Hf6Ta2Si2GeC (C2) was studied in r2SCAN meta-GGA, where its average nearest-neighbor distance around Ge (CN = 10) equals 2.660 Å and its average nearest-neighbor distance around C (CN = 10) equals 2.641 Å. Within GGA-PBEsol, Ba2Cd4Ge3Li4Si (Cm, No. 8) is found to have an average nearest-neighbor distance around Ge (CN = 10) of 3.009 Å and an average nearest-neighbor distance around Si (CN = 10) of 2.991 Å. ordered WSi1.5Ge0.5 (Amm2, No. 38) was studied in r2SCAN meta-GGA, where its average nearest-neighbor distance around Ge (CN = 10) equals 2.676 Å.